DFT (r2SCAN) run on tetragonal AlCu2Ni (space group I4/mmm, no. 139), (100) surface, 5.3 Å film finished: work function = 4.57 eV
HSE06+D3 run on In2Al5GaTe2Se2S4 (space group Cm) finished: computed band gap = 1.00 eV
HSE12 run on orthorhombic VTi5N3 (space group Cmmm, no. 65), iron on the vanadium site (Fe_V), 1 in 4 finished: largest spin moment on one atom = 3.374 μB
hybrid DFT (HSE06) run on tetragonal SnAg2BeSe4 (space group I-42m, no. 121) finished: computed widest gap near the Fermi level = 0.813 eV, computed gap between filled and empty levels = 0.813 eV
hybrid DFT (HSE06) run on Pd2V, (100) thin film, about 12 Å thick, with Cu for the outermost Pd finished: computed band gap = 0.00 eV
DFT (r2SCAN) run on hexagonal dinickel germanide (space group P-62m, no. 189) finished: density of states within about 0.4 eV of the Fermi level = 0.445 states/eV per atom
MACE-MPA-0+D3(BJ) (machine-learned potential) run on orthorhombic barium metatitanate (space group Amm2, no. 38), ruthenium on the titanium site (RuTi), 1 in 6 finished: substitution energy = 6.76 eV
BEEF-vdW run on monoclinic Zr2HfScN4 (space group P2/m, no. 10), neutral carbon interstitial (C_i), 32-atom cell, from the pure elements (remark: doubtful: it includes the strain energy of another functional's geometry) finished: defect formation energy = 4.55 eV
hybrid DFT (HSE06) run on SnHf2S5Se, two-dimensional crystal finished: ionization energy = 6.92 eV
r²SCAN+D3(BJ) run on 3R-tungsten(IV) sulfide, two-dimensional crystal, 4 layers finished: cleavage energy = 0.49 J/m2
DFT (r2SCAN) run on rhombohedral MoCrF6 (space group R-3, no. 148), neutral vacancy on the molybdenum sublattice (VMo), 32-atom cell finished: net spin moment of the cell = 18 μB, largest spin moment on one atom = 2.610 μB
DFT (PBEsol) run on tetragonal ScLa4 (space group I4/mmm, no. 139) finished: volume = 31.7 Å³/atom
r²SCAN+D3(BJ) run on Sn3Ge2Si (space group I-4m2), (100) surface, 4.3 Å film, hydrogen-capped finished: electron affinity = 3.14 eV
DFT (PBEsol) run on rhombohedral Hf4N3 (space group R3m, no. 160) finished: lattice constant a = 3.165 Å, lattice constant c = 31.41 Å
DFT (r2SCAN) run on tetragonal Cr2V (space group I4/mmm, no. 139) finished: energy of formation = 0.08 eV/atom
hybrid DFT (HSE06) run on HfCo3Al2 (space group P-3m1), neutral Hf vacancy, 36-atom cell finished: density of states within about 0.4 eV of the Fermi level = 0.340 states/eV per atom, spin polarisation near the Fermi level = -3.54 %, net spin moment of the cell = 16.74 μB, largest spin moment on one atom = 1.929 μB